First-principles data

Crystal, Symmetry, System, Method, Remark, Result
Ti on Hf's site in a stack of monoclinic HfO2(001) between Ti3AlC(001) electrodes, -, "3.0 Å from the electrode's outer plane at interface 1, at a site bonded to 6 O, 7.5×10¹³ per cm²", GGA-PBEsol, one site in one model; not checked against measurements, formation energy at the electrode's Fermi level (against hcp Ti and hcp Hf) 1.02 eV
OH/4H-SiC(0001) (one OH on every first-layer Si), -, "reaction Mo(CO)6 → Mo(CO)5* + CO, 0.98 nm² surface unit cell, gas-phase pressure of 10 Pa", transition-state theory on optB88-vdW//r2SCAN+rVV10, r2SCAN+rVV10 missed its lab check on sticking probabilities; on the hexagonally stacked one of this polytype's two terraces, "Arrhenius activation energy Ea with the adsorbed state as initial state, T = 250 °C 1.42 eV; log10 of the forward rate constant from the adsorbed state (s⁻¹) at 250 °C -0.4; log10 of the rate constant of the reverse reaction in s⁻¹ at 250 °C 6.7; log10 of the fraction of impinging molecules that react at 250 °C -13.3"
As2Ti, #58, "r2SCAN-relaxed structure, c < a < b", LAK + Boltzmann transport with a constant mean free path, the same calculation in r2SCAN missed its lab check; so anisotropic that a polycrystal's value can lie far from the mean, apparent carrier concentration from the magnitude of the mean Hall coefficient at 295 K 0.386 ×10²² cm⁻³; Hall mobility per nm of mean free path at 295 K 2.66 cm² V⁻¹ s⁻¹
"In-Ga-Zn oxide (amorphous, 10:1:1 metal atomic ratio)", -, "O atom (neighbours In at 2.09 Å (which has 5 O), In at 2.13 Å (4 O), Zn at 2.17 Å (4 O), In at 2.39 Å (5 O); 1.39 Å from the defect) at an O vacancy (charge +2; the missing O was bonded to 4 In; nearest metals In at 2.1 Å, In at 2.4 Å, In at 2.6 Å, In at 2.6 Å and Zn at 3.4 Å), 1 eV broadening, energies calibrated against the measured ZnO peak", r2SCAN with half a core hole, such values missed their lab check; a learned potential made the glass, "photon energy at which the O K-edge absorption cross section first reaches 0.25 Mb 531.43 eV; E_centroid (O K-edge XAS, 528–548 eV) 537.94 eV; energy position of peak 1 of 2 in the O K-edge X-ray absorption near-edge structure 534.0 eV; O K-edge absorption peak energy (2nd of 2 peaks) 537.2 eV"
amorphous Ta2O5 with 4.7 OH per nm², -, "acetic acid adsorbed, 1.27 nm² cell", r2SCAN+rVV10, one patch of a glass that a learned potential made; the slab has a lower form, "supercell dipole moment change due to adsorption, positive when the positive end points to the vacuum -0.13 e Å; shift in the adsorption energy due to zero-point vibrations 0.02 eV; entropy change on adsorption (harmonic approximation, 250 °C, 1 bar) -189 J/(mol K)"
"In-Ga-Zn oxide (amorphous, 3:1:2 metal atomic ratio)", -, "In atom (bonded to 5 O; to 6 O without the defect; 2.58 Å from the defect) at an O vacancy (charge +2; the missing O was bonded to 1 In and 2 Zn; nearest metals Zn at 2.2 Å, In at 2.6 Å, Zn at 2.9 Å, Zn at 3.2 Å and In at 3.2 Å)", LAK on r2SCAN geometries, "such values missed their lab check, which had only other elements; a learned potential made the glass; the sign means little, as η is near 1", ¹¹⁵In quadrupolar coupling constant C_Q 242 MHz
"GaN(0001), with NH2 on three in four of the top Ga atoms and NH3 on the rest", -, "band of the N-H stretch of hydrogen-bonded NH3 bonded to Ga (the 3rd highest in wavenumber of 3 such; 3 modes per cell), 1.0 nm² cell", r2SCAN+rVV10, the slab has an unscreened polarization field, mean length of the bonds involved in the stretch 1.040 angstrom; longitudinal Cartesian force constant between the bonded atoms 31.9 eV/Å²; hydrogen-bonding distance r(H···N) 1.98 angstrom
pristine Ru(0001), -, "surface Ru atom (bonded to 9 Ru, and to O of the adsorbate; 0.1 Å above the adsorbate-free surface's top heavy atom) beside intact adsorbed acetic acid, at a coverage of 0.99/nm²", r2SCAN+rVV10, -, shortest Ru–Ru bond 2.61 angstrom; maximum bond distance r_max(Ru–Ru) 2.73 angstrom; substrate–adsorbate bond distance d(Ru–O) 2.15 angstrom
interstitial B at the Σ3 (112)[1-10] symmetric tilt grain boundary in CsCl-type NiAl, -, 1.24 solute atoms per nm², GGA-PBEsol, not checked against measurements, segregation energy from the same sort of site in bulk NiAl (negative if bound) at the most stable site -1.82 eV
amorphous form of Ga2O3, -, "Ga atom (bonded to 4 O; to 5 O without the defect; 2.30 Å from the defect) at an O vacancy (charge +2; the missing O was bonded to 3 Ga; nearest metals Ga at 2.1 Å, Ga at 2.1 Å, Ga at 2.3 Å, Ga at 2.7 Å and Ga at 3.1 Å)", HSE06 on r2SCAN geometries, such values missed their lab check; a learned potential made the glass, gallium-71 quadrupolar coupling C_Q 16.0 MHz
Ti segregated to the coincidence interface between Mo(110) and body-centered cubic Ta(110), -, "one impurity atom per 0.63 nm², near-coincidence match of 9:8 surface cells, in-plane rotation 19.5°, misfit accommodated by straining the tantalum 1.1% and 1.1%", RPBE, "the same calculation in r2SCAN missed its lab check; an idealized interface, with no sites tried inside the Ta; an atom of the conductor has entered the other material", "Rice-Wang ΔW_sep per solute, solute retained on the cleaved Mo surface (< 0 embrittling) -0.21 eV"
"O2 on θ-TaN(0001), clean Ta-terminated slab", -, "coverage 1.12 per nm², reacted: split into 2 × O (on Ta), 1 O-O bond opened", rev-vdW-DF2, "the same calculation in r2SCAN+rVV10 missed its lab check; the surface is metastable, as it has a lower form", reactive adsorption energy E_ads vs. gas-phase adsorbate (more negative = stronger binding) -11.07 eV
"antipolar orthorhombic (Pbca) Hf0.5Zr0.5O2 with Ca on 3.12% of the cation sites, compensating vacancies on 1.56% of the O sites and uncompensated vacancies on 1.56% of the O sites", -, "stress-free, one quasi-random Zr16Hf15CaO62 cell", r2SCAN+rVV10, -, effective coordination number of O 3.4; average bond distance of O to its bonded neighbors 2.136 angstrom
gas-phase reaction La(iPrCp)3 + HF → La(iPrCp)2F + iPrCpH, -, -, transition-state theory on PBE0-D3(BJ), not checked against measurements; the saddle lies below the separated products; the reactants first form a complex; the barrier from the reactants' complex may be much higher, "lg(k′/s⁻¹) at 200 °C and 100 Pa coreactant partial pressure, pseudo-first-order 5.1; lg(k′/s⁻¹) at 300 °C and 100 Pa coreactant partial pressure, pseudo-first-order 4.7; lg(k′/s⁻¹) at 400 °C and 100 Pa coreactant partial pressure, pseudo-first-order 4.4"
"model Ru native oxide: disordered RuO2 overlayer on Ru(0001), 3.8 OH per nm²", -, "(dimethylamino)trimethylsilane adsorbed, simulation cell cross-section 1.57 nm²", RPBE//r2SCAN+rVV10, not checked against measurements; includes a change of the surface's moments; includes a rearrangement of the surface; its electronic state is in doubt; one patch of a glass that a learned potential made, "energy of molecular adsorption, with negative values meaning bound 0.26 eV"
α-cristobalite SiO2(101) with 4.9 single silanols per nm², -, "band of the Si-O stretch of OH bonded to Hf and Si (mixed with the motion of the slab's own bonds; one mode per cell) at the reacting site before the step O-HfCl3* + N2H4 → O-HfCl2(NHNH2)* + HCl (earlier: HfCl4 binds at O-H and loses Cl as HCl), 1.6 nm² cell", r2SCAN+rVV10, -, mean length of the bonds involved in the stretch 1.675 angstrom; longitudinal Cartesian force constant between the bonded atoms 18.7 eV/Å²
"missing O atom with H added, near the boundary of amorphous SiO2 on amorphous InGaZnO4 (model 2)", -, at a depth of 0.4 Å in amorphous SiO2 from interface 1, HSE, one site in one model; the passivant doesn't stay bonded at the defect; its depth differs with its charge, "total spin moment in charge state +3 0.00 μB; d(H–O), shortest bond of the H atom, q = +3 0.978 angstrom; Q(H) from IAO analysis, charge state +3 0.37 e"
"GaN, layered hexagonal, buckling suppressed by constraint, Sc dopant on 16.7% of cation sites", -, "εxx = εyy = 0% referred to the wurtzite phase's (0001) plane, one SQS realization, Ga40Sc8N48", r2SCAN+rVV10, not checked against measurements, lattice parameter a 3.235 angstrom; c 4.949 angstrom
unimolecular decomposition of NbOF2(g) to NbF2(g) and O(g), -, -, PBE0-D3(BJ)//ωB97X-D3(BJ), not checked against measurements, "bond strength (BDE, 0 K) 7.03 eV"
H2O* → OH* + H* step on the Si-terminated PtSi(011) slab (axes b < a < c), -, -, r2SCAN+rVV10//rev-vdW-DF2, not checked against measurements, ΔE of reaction with adsorbates at infinite separation -1.81 eV
bare W(110) versus amorphous Si3N4 with surface densities of 4.3 nm⁻² NH2 and 4.3 nm⁻² NH, -, "initial uptake of MoCl5 after the inhibitor dichlorodimethylsilane (100 Pa; a layer with a one-molecule gap in each cell wherever it stays), at 10 Pa precursor", transition-state theory on optB88-vdW//r2SCAN+rVV10 (no better than guessing on published processes), "r2SCAN+rVV10 missed its lab check on sticking probabilities; first steps on ideal surfaces, not a film's selectivity; one patch of a glass that a learned potential made; the slab has a lower form; this approach missed its lab check on selectivity; uptake on Si3N4 may be too low; uptake on W(110) may be too high", decadic logarithm of the uptake rate ratio r(W(110))/r(Si3N4) at 250 °C 4.4; decadic logarithm of the uptake rate ratio r(W(110))/r(Si3N4) at 400 °C 4.8; decadic logarithm of the uptake rate ratio r(W(110))/r(Si3N4) at 550 °C 5.0
Co(iPr-amd) adsorbed on Al/Co-terminated CoAl(110), -, "iPr-amd: N,N'-diisopropylacetamidinate", rev-vdW-DF2, the program warned about an electronic state, "adsorbate net charge from Bader charge analysis -0.77 e; work-function difference between the surface with and without the adsorbate, one adsorbate per 1.6 nm² -1.19 eV; highest adsorbate normal-mode frequency (harmonic approximation) 3060 cm⁻¹"
complex between the products Pt(CH2CHCH2)Cl and CH3CHCH2 of the gas-phase Pt(CH2CHCH2)2 + HCl protolysis, -, 2S+1 = 1, ωB97X-D3(BJ), -, H–C distance (bond formed in the reaction) 1.10 angstrom; hydrogen-carbon bond order from Mayer analysis for the bond that the reaction forms 0.96
ordinary oxygen site in the vicinity of the interface of amorphous Al2O3 on amorphous InGaZn4O7, -, "3.8 Å into the amorphous InGaZn4O7 from interface 2, total charge +1, reaction: among the atoms of O-H, a step that breaks Zn-O, Zn-O and O-H and forms Zn-O and O-H", HISS, one path at one site in one model; a more direct path may be much lower; not checked against measurements, activation energy of the forward reaction 1.16 eV; activation energy of the reverse reaction 0.79 eV
the reaction PO* → O* + P* on Ni/Si-terminated NiSi(111), -, -, harmonic transition-state theory on RPBE//rev-vdW-DF2, "no saddle, as the path falls straight to the products", "log10(k1/s⁻¹), forward step, T = 200 °C 8.4; log10(k1/s⁻¹), forward step, T = 300 °C 9.1; log10(k1/s⁻¹), forward step, T = 400 °C 9.7; log₁₀(k_−1/s⁻¹), reverse step, per site with θ = 1 for each reacting adsorbate, T = 300 °C 2.9"
"clean Si(001)-2×1, with one Sb atom just under the site", -, "reaction SiH2Cl2(g) → SiHCl2* + H* (dissociative adsorption) at the two atoms of one dimer (bare Si and bare Si), 2.36 nm² cell", transition-state theory on rev-vdW-DF2//r2SCAN+rVV10, r2SCAN+rVV10 missed its lab check on barriers, "log k (base 10, s⁻¹) referenced to the adsorbed state, T = 800 °C 10.8"
diamond cubic Si, #227, "zinc-vacancy complex, charge -1, spin 1/2, about Cs symmetry, nucleus: Si with 3 Si at 2.36 to 2.41 Å and 1 Zn at 2.76 Å, 3.62 Å from the atom with the most spin, mean of 2 alike", r2SCAN on HSE06 geometries, "rough, as it's sensitive to the k-mesh; the isotropic part lacks core polarization", ²⁹Si isotropic hyperfine coupling constant -68.7 MHz; ²⁹Si dipolar hyperfine coupling T (A∥ = a_iso + 2T) -5.40 MHz
a-Al2O3 with an OH site density of 7.2 sites/nm², -, "reaction O-H* + MoO2Cl2 → O-MoO2Cl* + HCl at a full inhibitor layer of methanethiol (bound by MeSH + OH* → CH3S* + H2O; 4.5 per nm²), less one molecule per cell,, 1.11 nm² surface unit cell, gas-phase pressure of 10 Pa", transition-state theory on optB88-vdW//r2SCAN+rVV10, not checked against measurements; an unconfirmed saddle; one patch of a glass that a learned potential made; the separated products may be too high; the slab has a lower form; with estimated vibrations, "log10 of the net rate per site in s⁻¹ at 250 °C, ignoring competing reactions -2.0; log10 of the net rate per site in s⁻¹ at 400 °C, ignoring competing reactions -2.0; log10 of the net rate per site in s⁻¹ at 550 °C, ignoring competing reactions -2.0"
decomposition of adsorbed Si3H8 to adsorbed SiH3SiH2SiH2 and adsorbed H on silicon-terminated CoSi2(111) with 16.1 preadsorbed silicon atoms per square nanometer, -, cell cross-section 1.12 nm^2, r2SCAN+rVV10//rev-vdW-DF2, the same calculation in rev-vdW-DF2 missed its lab check on clean surfaces' barriers; the clean surface's value is doubtful, "TS energy shift, covered minus clean surface, gas-referenced 0.29 eV"
the reaction cyclo[CCHCHCHCH]* → cyclo[CCCHCHCH]* + H* on Mo(111), -, -, rev-vdW-DF2, this method missed its lab check, barrier height from the adsorbed reactant to the transition state 0.36 eV
the reaction cyclo[CH(SiCl)CHCHCHCH]* → cyclo[CH(Si)CHCHCHCH]* + Cl* on Mo/Si-terminated tetragonal MoSi2(110), -, -, harmonic transition-state theory on optB88-vdW//rev-vdW-DF2, the same calculation in rev-vdW-DF2 missed its lab check on barriers; the saddle is mainly another motion than the bond's breaking, "log10(k1/s⁻¹), forward step, T = 200 °C 8.1; log10(k1/s⁻¹), forward step, T = 300 °C 9.1; log10(k1/s⁻¹), forward step, T = 400 °C 9.8; log₁₀(k_−1/s⁻¹), reverse step, per site with θ = 1 for each reacting adsorbate, T = 300 °C 8.8"
gas-phase ion-pair formation e⁻ + GaMe(NMe3) → Ga(NMe3)⁺ + CH3⁻ + e⁻, -, -, ωB97M-V//ωB97X-D3(BJ), not checked against measurements, "Eth (thermochemical, 0 K) 7.29 eV"